[r2SCAN+rVV10] C14H9Cl3N2OS (P-1): electron DOS effective mass = 9.3 m0, CB effective density of states at 300 K = 7.1e+20 cm⁻³, energy separation to the next conduction band = 0.02 eV, valence-band hole effective mass = 30 m0, hole DOS effective mass = 14 m0, VB effective density of states at 300 K = 1.3e+21 cm⁻³
[r2SCAN+U] MnTi(PO4)2 (R3): electron DOS effective mass = 14 m0, CB effective density of states at 300 K = 1.4e+21 cm⁻³, gap to the next-higher conduction band in the same spin channel = 0.07 eV, exchange splitting between the conduction band minima of the two spin channels = 0.00 eV, valence-band hole effective mass = 46 m0, hole DOS effective mass = 17 m0
[r2SCAN+rVV10] α-(UO2)2(C2O4)(OH)2·2H2O: electron DOS effective mass = 35 m0, CB effective density of states at 300 K = 5.3e+21 cm⁻³, energy separation to the next conduction band = 0.00 eV, valence-band hole effective mass = 3.8 m0, hole DOS effective mass = 5.1 m0, VB effective density of states at 300 K = 2.9e+20 cm⁻³
[r2SCAN+rVV10] Hg2SnS2Br2 (P21/c): electron DOS effective mass = 1.3 m0, CB effective density of states at 300 K = 3.6e+19 cm⁻³, energy separation to the next conduction band = 0.00 eV, valence-band hole effective mass = 1.9 m0, hole DOS effective mass = 3.5 m0, VB effective density of states at 300 K = 1.6e+20 cm⁻³
[r2SCAN] PaNpO4 (R-3m): electron DOS effective mass = 5.9 m0, CB effective density of states at 300 K = 3.6e+20 cm⁻³, gap to the next-higher conduction band in the same spin channel = 0.00 eV, valence-band hole effective mass = 9.8 m0, hole DOS effective mass = 7.5 m0, VB effective density of states at 300 K = 5.1e+20 cm⁻³
[r2SCAN] AmClF2 (Cmcm): electron DOS effective mass = 20 m0, CB effective density of states at 300 K = 2.3e+21 cm⁻³, gap to the next-higher conduction band in the same spin channel = 0.00 eV, exchange splitting between the conduction band minima of the two spin channels = 2.39 eV, valence-band hole effective mass = 4.5 m0, hole DOS effective mass = 3.7 m0
[r2SCAN] ZnTiF6 (R-3): electron DOS effective mass = 30 m0, CB effective density of states at 300 K = 4.1e+21 cm⁻³, energy separation to the next conduction band = 0.01 eV, valence-band hole effective mass = 3.1 m0, hole DOS effective mass = 9.7 m0, VB effective density of states at 300 K = 7.6e+20 cm⁻³
[r2SCAN+rVV10] C7H12N12O4S (P-1): electron DOS effective mass = 7.0 m0, CB effective density of states at 300 K = 4.6e+20 cm⁻³, energy separation to the next conduction band = 0.11 eV, valence-band hole effective mass = 10 m0, hole DOS effective mass = 7.0 m0, VB effective density of states at 300 K = 4.6e+20 cm⁻³
[r2SCAN] BaSr2WO6 (P21/c): electron DOS effective mass = 0.97 m0, CB effective density of states at 300 K = 2.4e+19 cm⁻³, energy separation to the next conduction band = 0.21 eV, valence-band hole effective mass = 4.8 m0, hole DOS effective mass = 7.4 m0, VB effective density of states at 300 K = 5e+20 cm⁻³
[r2SCAN] KLi3Pa4O12 (Im-3): electron DOS effective mass = 4.4 m0, CB effective density of states at 300 K = 2.3e+20 cm⁻³, energy separation to the next conduction band = 0.16 eV, valence-band hole effective mass = 3.6 m0, hole DOS effective mass = 11 m0, VB effective density of states at 300 K = 8.7e+20 cm⁻³
[r2SCAN+rVV10] C34H32N2S2 (P-1): electron DOS effective mass = 6.9 m0, CB effective density of states at 300 K = 4.5e+20 cm⁻³, energy separation to the next conduction band = 0.69 eV, valence-band hole effective mass = 2.1 m0, hole DOS effective mass = 8.0 m0, VB effective density of states at 300 K = 5.6e+20 cm⁻³
[r2SCAN+rVV10] Tl3Dy3PaS8 (R-3m): electron DOS effective mass = 1.9 m0, CB effective density of states at 300 K = 6.5e+19 cm⁻³, gap to the next-higher conduction band in the same spin channel = 0.15 eV, exchange splitting between the conduction band minima of the two spin channels = 0.16 eV, valence-band hole effective mass = 28 m0, hole DOS effective mass = 8.5 m0
[r2SCAN] Rb2WF8 (Imm2): electron DOS effective mass = 16 m0, CB effective density of states at 300 K = 1.5e+21 cm⁻³, energy separation to the next conduction band = 2.08 eV, valence-band hole effective mass = 45 m0, hole DOS effective mass = 18 m0, VB effective density of states at 300 K = 2e+21 cm⁻³
[r2SCAN] RbLi2AsS4 (I-42m): electron DOS effective mass = 0.67 m0, CB effective density of states at 300 K = 1.4e+19 cm⁻³, energy separation to the next conduction band = 2.13 eV, valence-band hole effective mass = 2.6 m0, hole DOS effective mass = 5.0 m0, VB effective density of states at 300 K = 2.8e+20 cm⁻³
[r2SCAN+U+rVV10] K2CaMnI6 (R-3): electron DOS effective mass = 3.4 m0, CB effective density of states at 300 K = 1.6e+20 cm⁻³, gap to the next-higher conduction band in the same spin channel = 0.01 eV, valence-band hole effective mass = 2.5 m0, hole DOS effective mass = 7.6 m0, VB effective density of states at 300 K = 5.2e+20 cm⁻³
[r2SCAN] RbTiVS4 (Cm): electron DOS effective mass = 1.6 m0, CB effective density of states at 300 K = 5.1e+19 cm⁻³, gap to the next-higher conduction band in the same spin channel = 0.08 eV, valence-band hole effective mass = 1.6 m0, hole DOS effective mass = 4.9 m0, VB effective density of states at 300 K = 2.7e+20 cm⁻³
[r2SCAN+U] Fe2O2(TeO3) (P21/c): electron DOS effective mass = 10 m0, CB effective density of states at 300 K = 8.5e+20 cm⁻³, gap to the next-higher conduction band in the same spin channel = 0.00 eV, valence-band hole effective mass = 6.6 m0, hole DOS effective mass = 6.3 m0, VB effective density of states at 300 K = 3.9e+20 cm⁻³
[r2SCAN+rVV10] Na2CeSbSe4 (P2/m): electron DOS effective mass = 0.42 m0, CB effective density of states at 300 K = 6.9e+18 cm⁻³, gap to the next-higher conduction band in the same spin channel = 0.66 eV, exchange splitting between the conduction band minima of the two spin channels = 0.02 eV, hole DOS effective mass = 16 m0, VB effective density of states at 300 K = 1.6e+21 cm⁻³
[r2SCAN+rVV10] K3IrCl6 (P21/c): electron DOS effective mass = 3.4 m0, CB effective density of states at 300 K = 1.5e+20 cm⁻³, energy separation to the next conduction band = 0.00 eV, valence-band hole effective mass = 18 m0, hole DOS effective mass = 16 m0, VB effective density of states at 300 K = 1.6e+21 cm⁻³
[r2SCAN] BaTmNpO6 (P-31c): electron DOS effective mass = 30 m0, CB effective density of states at 300 K = 4.1e+21 cm⁻³, energy separation to the next conduction band = 0.00 eV, valence-band hole effective mass = 4.4 m0, hole DOS effective mass = 6.3 m0, VB effective density of states at 300 K = 4e+20 cm⁻³
[r2SCAN+rVV10] C8H5F6NO4S2 (Fdd2): electron DOS effective mass = 11 m0, CB effective density of states at 300 K = 8.8e+20 cm⁻³, energy separation to the next conduction band = 0.00 eV, valence-band hole effective mass = 3.7 m0, hole DOS effective mass = 8.5 m0, VB effective density of states at 300 K = 6.2e+20 cm⁻³
[r2SCAN] Ca2CdN2 (I4/mmm): electron DOS effective mass = 3.9 m0, CB effective density of states at 300 K = 2e+20 cm⁻³, energy separation to the next conduction band = 3.02 eV, valence-band hole effective mass = 1.0 m0, hole DOS effective mass = 2.0 m0, VB effective density of states at 300 K = 7.3e+19 cm⁻³
[r2SCAN+rVV10] MnSn2S3 (Pnma): electron DOS effective mass = 0.47 m0, CB effective density of states at 300 K = 8.2e+18 cm⁻³, gap to the next-higher conduction band in the same spin channel = 0.00 eV, valence-band hole effective mass = 0.31 m0, hole DOS effective mass = 0.47 m0, VB effective density of states at 300 K = 8.1e+18 cm⁻³
[r2SCAN] Li4PdSbO6 (C2): electron DOS effective mass = 4.9 m0, CB effective density of states at 300 K = 2.7e+20 cm⁻³, gap to the next-higher conduction band in the same spin channel = 0.38 eV, valence-band hole effective mass = 7.7 m0, hole DOS effective mass = 6.6 m0, VB effective density of states at 300 K = 4.3e+20 cm⁻³